{"formula": "hydroxylated m-HfO2(-111) (2.3 terminal OH/nm², 2.3 bridging OH/nm²)", "case": "reaction O-[C3H9Si]* + MoO2Cl2 → O-MoOCl2(O[C3H9Si])* at a full inhibitor layer of (dimethylamino)trimethylsilane (bound by SiMe3(NMe2) + H* → SiC3H9* + C2H7N; 3.1 per nm²), less one molecule per cell,, supercell area 1.31 nm², p_gas = 10 Pa", "xc": "transition-state theory on rev-vdW-DF2//r2SCAN+rVV10", "remark": "not checked against measurements; a higher saddle may lie on the way; the reference layer relaxed to a lower form; with estimated vibrations", "Arrhenius activation energy of the reaction from the adsorbed state (400 °C) [eV]": 0.75, "log10 of the rate constant of the reaction from the adsorbed state in s⁻¹ (400 °C)": 7.6, "log10 of the reverse rate constant in s⁻¹ (400 °C)": 6.5, "log10 of the forward rate per site in s⁻¹, ignoring the reverse reaction (400 °C)": 4.1}